Formula  Case  Theory  Remark  Result
hydroxylated anatase TiO2(001) at a terminal OH coverage of 4.7 nm⁻²  surface O atom (bonded to H and 2 Ti; 1.3 Å below the adsorbate-free surface's top heavy atom) beside intact adsorbed Si(nPr)Cl3, adsorbate coverage of 0.78 per nm²  PBEsol ΔSCF on r²SCAN+rVV10 geometries  its lab check passed, but had no case like this; the real surface's full reconstruction is left out  O 1s core ionization energy (relative to the vacuum level of the surface with no adsorbate, calibrated using one experimental peak) 536.85 eV; O 1s BE shift from the substrate signal 1.17 eV
bare TiN (100) substrate  O atom (in OH; bonded to H, and to Ti of the surface) of the adsorbed product of the step H2O → OH* + H* (H2O dissociates at a bond to H), adsorbate coverage of 0.86 per nm²  PBEsol ΔSCF on r²SCAN+rVV10 geometries  its lab check passed, but had no case like this; the product may have lower forms  BE(O 1s) relative to the Fermi edge with single-line experimental calibration 530.66 eV
amorphous Si2N2O surface bearing 1.7 NH2, 3.4 OH and 3.4 NH nm⁻²  O atom (in HO2; bonded to O, and to Si of the surface) of the adsorbed product of the step NH2* + H2O2 → OOH* + NH3, adsorbate coverage of 0.85 per nm²  r²SCAN ΔSCF on r²SCAN+rVV10 geometries  its lab check passed, but had no case like this; one small patch, and a learned potential made the glass; the surface is metastable, as it has a lower form; the product may have lower forms; less sure, as electrons probably drifted into a level that the hole pulls down  O 1s core ionization energy (relative to the vacuum level of the surface with no adsorbate, calibrated using one experimental peak) 538.31 eV; O 1s BE shift from the substrate signal 1.96 eV; screening component of the substrate-referenced oxygen 1s binding-energy shift 0.50 eV
pristine (0001) facet of α-phase Al2O3  surface O atom (bonded to 5 Al; 2.2 Å below the adsorbate-free surface's top heavy atom; one of 2 alike) beside intact adsorbed SnCl4, adsorbate coverage of 0.73 per nm²  HSE06 ΔSCF on r²SCAN+rVV10 geometries  its lab check passed, but had no case like this; partly dissociated, with a bond stretched by over 18%; at best metastable, as a reacted form is lower  O 1s core ionization energy (relative to the vacuum level of the surface with no adsorbate, calibrated using one experimental peak) 535.63 eV; O 1s BE shift from the substrate signal 0.40 eV
amorphous SiO2 with 4.1 F per nm²  O atom (bonded to P, and to Si of the surface) of intact adsorbed BuPO3H2, coverage 0.69 per nm²  PBEsol ΔSCF on r²SCAN+rVV10 geometries  its lab check passed, but had no case like this; one small patch, and a learned potential made the glass; the surface is metastable, as it has a lower form  O 1s core ionization energy (relative to the vacuum level of the surface with no adsorbate, calibrated using one experimental peak) 539.30 eV; O 1s BE shift from the substrate signal 0.53 eV
bare MgO(100)  O atom (bonded to C, and to Mg of the surface; one of 2 alike) of intact adsorbed Mo(CO)6, coverage 0.71 per nm²  r²SCAN ΔSCF on r²SCAN+rVV10 geometries  its lab check passed, but had no case like this; a bond of the surface opens  O 1s core ionization energy (relative to the vacuum level of the surface with no adsorbate, calibrated using one experimental peak) 537.49 eV; O 1s BE shift from the substrate signal 3.62 eV; O 1s core-level shift excluding final-state screening, relative to the same line of the substrate 3.82 eV; screening component of the substrate-referenced oxygen 1s binding-energy shift -0.20 eV
Rh(111) (clean surface)  O atom (in C3NiO3; bonded to C; O-C 1.17 Å; one of 2 alike) of the adsorbed product of the step Ni(CO)4 → Ni(CO)3* + CO*, adsorbate coverage of 1.01 per nm²  PBEsol ΔSCF on r²SCAN+rVV10 geometries  its lab check passed, but had no case like this; the product may have lower forms  BE(O 1s) relative to the Fermi edge with single-line experimental calibration 531.28 eV
Cu(111) (clean surface)  O atom (bonded to C, and to 3 Cu of the surface) of intact adsorbed OCH3, adsorbate coverage of 1.14 per nm²  PBEsol ΔSCF on r²SCAN+rVV10 geometries  -  BE(O 1s) relative to the Fermi edge with single-line experimental calibration 531.14 eV
hydroxylated monoclinic ZrO2(-111), with 4.5 bridging OH per nm²  surface O atom (bonded to 3 Zr, and to B of the adsorbate; 1.0 Å below the adsorbate-free surface's top heavy atom) beside the adsorbed product of the step O-H* + BCl3 → O-BCl2* + HCl, coverage 0.75 per nm²  HSE06 ΔSCF on r²SCAN+rVV10 geometries  its lab check passed, but had no case like this; the product may have lower forms  O 1s core ionization energy (relative to the vacuum level of the surface with no adsorbate, calibrated using one experimental peak) 535.66 eV; O 1s BE shift from the substrate signal 1.02 eV
monoclinic HfO2(001) between TaN(001) electrodes  O atom (bonded to 4 Hf at 2.12 to 2.21 Å; 2.6 Å from the defect's centre; 4.6 Å into the monoclinic HfO2(001) from the electrode's outer plane) at an O vacancy (2.0 Å into the monoclinic HfO2(001) from the electrode's outer plane) in a stack  PBEsol ΔSCF on r²SCAN geometries  atoms' shifts narrowly missed their lab check; one small model of the interface; the stack has a lower, rebuilt form; atoms move off their sites; the oxide's binding energies are probably too high  O 1s CEBE (zero at E_F, scale calibrated to one measured line) 532.27 eV
OH- and H-passivated Ge(100)-2×1 (one of each per dimer, OH lining one side of the row and H the other)  O atom (in HO4Ru; bonded to Ru, and to 2 Ge of the surface) of reacted RuO4 (turned into HO4Ru (with H from the slab, on Ge)), adsorbate coverage of 0.78 per nm²  HSE06 ΔSCF on r²SCAN+rVV10 geometries  its lab check passed, but had no case like this; other products may be lower  O 1s core ionization energy (relative to the vacuum level of the surface with no adsorbate, calibrated using one experimental peak) 535.49 eV
bare monoclinic HfO2(-111)  O atom (bonded to C and Si, and to Hf of the surface; one of 3 alike) of intact adsorbed Si(OEt)4, coverage 0.76 per nm²  HSE06 ΔSCF on r²SCAN+rVV10 geometries  its lab check passed, but had no case like this  O 1s core ionization energy (relative to the vacuum level of the surface with no adsorbate, calibrated using one experimental peak) 537.82 eV; O 1s BE shift from the substrate signal 2.33 eV
amorphous InGaZnO4 surface at a coverage of 6.9 OH per nm²  surface O atom (bonded to H and In, and to Al of the adsorbate; level with the adsorbate-free surface's top heavy atom) beside the adsorbed product of the step O-H* + O-AlEt2* → (O)2AlEt* + C2H6 (earlier: AlEt3 monomer binds at O-H and loses Et as C2H6), adsorbate coverage of 0.86 per nm²  HSE06 ΔSCF on r²SCAN+rVV10 geometries  its lab check passed, but had no case like this; one small patch, and a learned potential made the glass; the surface is metastable, as it has a lower form; the product may have lower forms  O 1s core ionization energy (relative to the vacuum level of the surface with no adsorbate, calibrated using one experimental peak) 536.73 eV; O 1s BE shift from the substrate signal 2.19 eV
hydroxylated bixbyite Y2O3(111), with 3.1 bridging OH per nm²  O atom (in CHO2; bonded to C, and to 2 Y of the surface) of reacted HCOOH (split into CHO2 (on Y) and H (on O)), coverage 0.52 per nm²  PBEsol ΔSCF on r²SCAN+rVV10 geometries  its lab check passed, but had no case like this; other products may be lower  O 1s core ionization energy (relative to the vacuum level of the surface with no adsorbate, calibrated using one experimental peak) 536.14 eV; O 1s BE shift from the substrate signal 2.99 eV
bare Ru(0001)  O atom (bonded to C and Si, and to Ru of the surface; one of 2 alike) of intact adsorbed (3-aminopropyl)triethoxysilane, coverage 0.63 per nm²  RPBE ΔSCF on r²SCAN+rVV10 geometries  its lab check passed, but had no case like this  BE(O 1s) relative to the Fermi edge with single-line experimental calibration 532.78 eV
Pd(111) (clean surface)  O atom (bonded to H and C; donating an H bond to O) of intact adsorbed hexafluoroacetylacetone (enol), adsorbate coverage of 0.95 per nm²  r²SCAN ΔSCF on r²SCAN+rVV10 geometries  its lab check passed, but had no case like this  BE(O 1s) relative to the Fermi edge with single-line experimental calibration 532.18 eV